First-principles data

Within r2SCAN+rVV10, B(NMe2)3 adsorbed on bare Cu(111) (adsorbed as the whole molecule, 1.14 per square nanometre) is found to have a shortest H-Cu bond length between adsorbate and surface of 2.26 Å and a largest change in C-H bond length on adsorption of 0.016 Å.